Simulation summary

* amorphous HfO2 on amorphous InGaZn4O7, Ga atom (bonded to 4 O at 1.83 to 1.94 Å; 2.8 Å from the defect's centre; 4.4 Å into the amorphous InGaZn4O7 from the interface) at an O vacancy (charge +2; 2.7 Å into the amorphous InGaZn4O7 from the interface) in a stack: HSE06 (remark: one small model of the interface; includes a wider rearrangement of the stack) q_IAO(Ga) in the ground state 0.97 e
* monolayer GaSe-type AlSe on a polar monolayer of CuInP2Se6, √3×√3 on 1×1 cells, rotated by 30°, the polar layer strained to fit, as the polar layer's dipole switches from away from GaSe-type AlSe to toward it: r2SCAN+rVV10 (remark: not checked against measurements) energy change per unit area -0.84 meV Å⁻², variation of the out-of-plane electrostatic potential step Δφ (upper vacuum minus lower vacuum) 0.705 V, change in the conduction band offset (GaSe-type AlSe's edge minus the polar layer's) -0.438 eV, change in the mean electrostatic potential at GaSe-type AlSe's atoms relative to the polar layer's 0.337 V